First-principles data

interstitial N at the coincidence interface of Al-terminated θ-CuAl2(001) with two sheets of graphene, most stable interstitial site, one solute atom per 1.08 nm², matched at 3:20 surface cells, rotated by 15°, graphene strained by 3.5% and -0.4% | r2SCAN+rVV10 (remark: not checked against measurements; an idealized interface, with no sites tried inside the graphene) | solute segregation energy from a bulk interstitial position in CuAl2 (negative for binding) 0.09 eV
elementary step CH3OH* → CH2OH* + H* at the Al/Ir-terminated (110) surface of IrAl | harmonic transition-state theory on rev-vdW-DF2 (remark: this method missed its lab check on barriers) | log10 of the forward rate coefficient in s⁻¹ at 200 °C 4.4 | log10 of the forward rate coefficient in s⁻¹ at 300 °C 5.7 | log10 of the forward rate coefficient in s⁻¹ at 400 °C 6.6 | log10 of the reverse rate constant in s⁻¹ at 300 °C, per site at unit coverages 2.6 | base-10 logarithm of the reactive sticking coefficient at 300 °C -4.1